Computed values

Formula; Case; Functional; Remark; Result
Be + Pt system (two neutral atoms in free space); lowest-lying state found, central collision (b = 0), energy in the centre-of-mass frame; scalar-relativistic CCSD(T); "not checked against measurements; lacks spin-orbit coupling, which matters here"; "internuclear separation at closest approach for E = 1 eV 1.413 angstrom; internuclear separation at closest approach for E = 3 eV 1.350 angstrom; internuclear separation at closest approach for E = 10 eV 1.214 angstrom; internuclear separation at closest approach for E = 30 eV 1.032 angstrom; internuclear separation at closest approach for E = 100 eV 0.798 angstrom"
V + Tl system (two neutral atoms in free space); lowest-lying state found, central collision (b = 0), energy in the centre-of-mass frame; scalar-relativistic r²SCAN; "not checked against measurements; r2SCAN's free V atom has a configuration that isn't the lowest in CCSD(T); lacks spin-orbit coupling, which matters here"; "internuclear separation at closest approach for E = 1 eV 2.065 angstrom; internuclear separation at closest approach for E = 3 eV 1.935 angstrom; internuclear separation at closest approach for E = 10 eV 1.709 angstrom; internuclear separation at closest approach for E = 30 eV 1.446 angstrom; internuclear separation at closest approach for E = 100 eV 1.144 angstrom"
Cd + Te system (two neutral atoms in free space); lowest-lying state found, central collision (b = 0), energy in the centre-of-mass frame; scalar-relativistic PBE0; not checked against measurements; "internuclear separation at closest approach for E = 1000 eV 0.727 angstrom; internuclear separation at closest approach for E = 3000 eV 0.525 angstrom"
Sr + Ir system (two neutral atoms in free space); lowest-lying state found, central collision (b = 0), energy in the centre-of-mass frame; scalar-relativistic r²SCAN; not checked against measurements; "internuclear separation at closest approach for E = 300 eV 0.946 angstrom; internuclear separation at closest approach for E = 1000 eV 0.707 angstrom; internuclear separation at closest approach for E = 3000 eV 0.519 angstrom"
Sc + Ru system (two neutral atoms in free space); lowest-lying state found, central collision (b = 0), energy in the centre-of-mass frame; scalar-relativistic Hartree-Fock; not checked against measurements; "internuclear separation at closest approach for E = 3 eV 1.780 angstrom; internuclear separation at closest approach for E = 10 eV 1.480 angstrom; internuclear separation at closest approach for E = 30 eV 1.260 angstrom; internuclear separation at closest approach for E = 100 eV 1.015 angstrom; internuclear separation at closest approach for E = 300 eV 0.803 angstrom; internuclear separation at closest approach for E = 1000 eV 0.584 angstrom"
Te + Hf system (two neutral atoms in free space); lowest-lying state found, central collision (b = 0), energy in the centre-of-mass frame; scalar-relativistic CCSD(T); "not checked against measurements; lacks spin-orbit coupling, which matters here"; "internuclear separation at closest approach for E = 1 eV 1.981 angstrom; internuclear separation at closest approach for E = 3 eV 1.919 angstrom; internuclear separation at closest approach for E = 10 eV 1.774 angstrom; internuclear separation at closest approach for E = 30 eV 1.556 angstrom; internuclear separation at closest approach for E = 100 eV 1.257 angstrom"
F + Rh system (two neutral atoms in free space); lowest-lying state found, central collision (b = 0), energy in the centre-of-mass frame; scalar-relativistic MP2; not checked against measurements; "internuclear separation at closest approach for E = 1000 eV 0.4647 angstrom; internuclear separation at closest approach for E = 3000 eV 0.3035 angstrom"
Ge + Kr system (two neutral atoms in free space); lowest-lying state found, central collision (b = 0), energy in the centre-of-mass frame; scalar-relativistic CCSD(T); not checked against measurements; "internuclear separation at closest approach for E = 1 eV 2.291 angstrom; internuclear separation at closest approach for E = 3 eV 2.010 angstrom; internuclear separation at closest approach for E = 10 eV 1.688 angstrom; internuclear separation at closest approach for E = 30 eV 1.397 angstrom; internuclear separation at closest approach for E = 100 eV 1.083 angstrom; internuclear separation at closest approach for E = 300 eV 0.827 angstrom"
Ru + In system (two neutral atoms in free space); lowest-lying state found, central collision (b = 0), energy in the centre-of-mass frame; scalar-relativistic r²SCAN; not checked against measurements; "internuclear separation at closest approach for E = 1000 eV 0.703 angstrom; internuclear separation at closest approach for E = 3000 eV 0.505 angstrom"
B + Hg system (two neutral atoms in free space); lowest-lying state found, central collision (b = 0), energy in the centre-of-mass frame; scalar-relativistic PBE0; not checked against measurements; "internuclear separation at closest approach for E = 1 eV 1.763 angstrom; internuclear separation at closest approach for E = 3 eV 1.597 angstrom; internuclear separation at closest approach for E = 10 eV 1.358 angstrom; internuclear separation at closest approach for E = 30 eV 1.115 angstrom; internuclear separation at closest approach for E = 100 eV 0.856 angstrom; internuclear separation at closest approach for E = 300 eV 0.643 angstrom"
an isolated pair of neutral K and Ca atoms; lowest electronic state found, head-on collision, by centre-of-mass energy; scalar-relativistic CCSD(T); not checked against measurements; "internuclear separation at closest approach for E = 1000 eV 0.474 angstrom; internuclear separation at closest approach for E = 3000 eV 0.3081 angstrom"
H + Br system (two neutral atoms in free space); lowest-lying state found, central collision (b = 0), energy in the centre-of-mass frame; scalar-relativistic r²SCAN; not checked against measurements; "internuclear separation at closest approach for E = 1000 eV 0.1702 angstrom; internuclear separation at closest approach for E = 3000 eV 0.0887 angstrom"
He + Y system (two neutral atoms in free space); lowest-lying state found, central collision (b = 0), energy in the centre-of-mass frame; scalar-relativistic Hartree-Fock; not checked against measurements; "internuclear separation at closest approach for E = 1 eV 1.906 angstrom; internuclear separation at closest approach for E = 3 eV 1.560 angstrom; internuclear separation at closest approach for E = 10 eV 1.240 angstrom; internuclear separation at closest approach for E = 30 eV 0.943 angstrom; internuclear separation at closest approach for E = 100 eV 0.648 angstrom; internuclear separation at closest approach for E = 300 eV 0.4403 angstrom"
Ar + Rh system (two neutral atoms in free space); lowest-lying state found, central collision (b = 0), energy in the centre-of-mass frame; scalar-relativistic LDA; not checked against measurements; "internuclear separation at closest approach for E = 1 eV 1.854 angstrom; internuclear separation at closest approach for E = 3 eV 1.724 angstrom; internuclear separation at closest approach for E = 10 eV 1.516 angstrom; internuclear separation at closest approach for E = 30 eV 1.283 angstrom; internuclear separation at closest approach for E = 100 eV 1.018 angstrom; internuclear separation at closest approach for E = 300 eV 0.798 angstrom"
P + Hg system (two neutral atoms in free space); lowest-lying state found, central collision (b = 0), energy in the centre-of-mass frame; scalar-relativistic MP2; not checked against measurements; internuclear separation at closest approach for E = 1000 eV 0.594 angstrom
an isolated pair of neutral P and Tl atoms; lowest electronic state found, head-on collision, by centre-of-mass energy; scalar-relativistic CCSD(T); not checked against measurements; "internuclear separation at closest approach for E = 300 eV 0.841 angstrom; internuclear separation at closest approach for E = 1000 eV 0.599 angstrom"
Au + Tl system (two neutral atoms in free space); lowest-lying state found, central collision (b = 0), energy in the centre-of-mass frame; scalar-relativistic CCSD(T); not checked against measurements; internuclear separation at closest approach for E = 300 eV 1.062 angstrom
Tc + I system (two neutral atoms in free space); lowest-lying state found, central collision (b = 0), energy in the centre-of-mass frame; scalar-relativistic PBE0; not checked against measurements; "internuclear separation at closest approach for E = 1 eV 1.987 angstrom; internuclear separation at closest approach for E = 3 eV 1.906 angstrom; internuclear separation at closest approach for E = 10 eV 1.740 angstrom; internuclear separation at closest approach for E = 30 eV 1.523 angstrom; internuclear separation at closest approach for E = 100 eV 1.238 angstrom; internuclear separation at closest approach for E = 300 eV 0.972 angstrom"
an isolated pair of neutral Li and Zn atoms; lowest electronic state found, head-on collision, by centre-of-mass energy; scalar-relativistic CCSD(T); not checked against measurements; "internuclear separation at closest approach for E = 1 eV 1.961 angstrom; internuclear separation at closest approach for E = 3 eV 1.599 angstrom; internuclear separation at closest approach for E = 10 eV 1.192 angstrom; internuclear separation at closest approach for E = 30 eV 0.890 angstrom; internuclear separation at closest approach for E = 100 eV 0.637 angstrom; internuclear separation at closest approach for E = 300 eV 0.4327 angstrom"
Se + Nb system (two neutral atoms in free space); lowest-lying state found, central collision (b = 0), energy in the centre-of-mass frame; scalar-relativistic MP2; not checked against measurements; internuclear separation at closest approach for E = 3000 eV 0.4481 angstrom
Mo + In system (two neutral atoms in free space); lowest-lying state found, central collision (b = 0), energy in the centre-of-mass frame; scalar-relativistic ωB97M-V; not checked against measurements; "internuclear separation at closest approach for E = 1000 eV 0.700 angstrom; internuclear separation at closest approach for E = 3000 eV 0.4981 angstrom"
Li + Br system (two neutral atoms in free space); lowest-lying state found, central collision (b = 0), energy in the centre-of-mass frame; scalar-relativistic PBE0; not checked against measurements; "internuclear separation at closest approach for E = 1 eV 1.461 angstrom; internuclear separation at closest approach for E = 3 eV 1.387 angstrom; internuclear separation at closest approach for E = 10 eV 1.219 angstrom; internuclear separation at closest approach for E = 30 eV 0.972 angstrom; internuclear separation at closest approach for E = 100 eV 0.681 angstrom; internuclear separation at closest approach for E = 300 eV 0.4769 angstrom"
Ni + Te system (two neutral atoms in free space); lowest-lying state found, central collision (b = 0), energy in the centre-of-mass frame; scalar-relativistic ωB97M-V; not checked against measurements; "internuclear separation at closest approach for E = 1 eV 1.801 angstrom; internuclear separation at closest approach for E = 3 eV 1.717 angstrom; internuclear separation at closest approach for E = 10 eV 1.556 angstrom; internuclear separation at closest approach for E = 30 eV 1.351 angstrom; internuclear separation at closest approach for E = 100 eV 1.093 angstrom; internuclear separation at closest approach for E = 300 eV 0.867 angstrom"
Al + Zr system (two neutral atoms in free space); lowest-lying state found, central collision (b = 0), energy in the centre-of-mass frame; scalar-relativistic MP2; not checked against measurements; "internuclear separation at closest approach for E = 1 eV 2.010 angstrom; internuclear separation at closest approach for E = 30 eV 1.305 angstrom; internuclear separation at closest approach for E = 100 eV 1.015 angstrom; internuclear separation at closest approach for E = 300 eV 0.736 angstrom; internuclear separation at closest approach for E = 1000 eV 0.508 angstrom; internuclear separation at closest approach for E = 3000 eV 0.3344 angstrom"